First-principles data

crystal, case, functional, remark, electronic energy of the triplet relative to the singlet [eV]
gaseous Ir(N2)⁻, "singlet, anion of: (dinitrogen)iridium", ωB97M-V//ωB97X-D3(BJ), a ground state's spin is unsure, 0.06